gas-phase dissociative electron attachment e⁻ + GaMe3(C2H4) → GaMe2(C2H4)⁻ + CH3 by ωB97M-V//ωB97X-D3(BJ) (remark: not checked against measurements) → thermochemical reaction threshold ΔE(0 K) 1.70 eV